DFT results

Compound; System; Method; Remark; Result
Y₂O₃ with an amorphous structure; reaction Y-O + HBr → Y-Br + H-O of one molecule with one Y-O bond, at one 2.28 Å bond picked for a low transition state and for a low product, with the attacked Y bonded to 5 O, and the leaving O to 4 Y at angles of 92°, 92° and 132° to the bond; PBE0-D3(BJ) on r2SCAN+rVV10 geometries; a learned potential made the glass; theoretical gap of the cell at Γ (before the molecule comes) 6.05 eV
amorphous SiO₂ (OH/Si = 1/6, modeled as Si₃₆O₇₅H₆); reaction Si-O + CH3OH → Si-OCH3 + H-O of one molecule with one Si-O bond, a single typical 1.64 Å bond between the attacked Si (bound to 4 O) and the leaving O (bound to 2 Si, bond angle 132°); PBE0-D3(BJ) on r2SCAN+rVV10 geometries; the glass is a bond-switching model; "theoretical gap of the cell at Γ (before the molecule comes) 8.26 eV; theoretical gap of the cell at Γ (with the molecule beside it, before it reacts) 6.71 eV; theoretical gap of the cell at Γ (in the product) 7.38 eV"
amorphous HfSiO4; reaction Hf-O + H2S → Hf-SH + H-O of one molecule with one Hf-O bond, at one 2.07 Å bond picked as typical, with the attacked Hf bonded to 6 O, and the leaving O to 1 Si and 2 Hf at angles of 100° and 141° to the bond; PBE0-D3(BJ) on r2SCAN+rVV10 geometries; a learned potential made the glass; "theoretical gap of the cell at Γ (before the molecule comes) 6.57 eV; theoretical gap of the cell at Γ (with the molecule beside it, before it reacts) 5.70 eV"
amorphous Nb2O5; reaction Nb-O + HF → Nb-F + H-O of one molecule with one Nb-O bond, at one 1.83 Å bond picked as typical, with the attacked Nb bonded to 5 O, and the leaving O to 2 Nb at an angle of 136° to the bond; PBE0-D3(BJ) on r2SCAN+rVV10 geometries; "a learned potential made the glass; the attacked bond doesn't fully break"; theoretical gap of the cell at Γ (in the product) 4.89 eV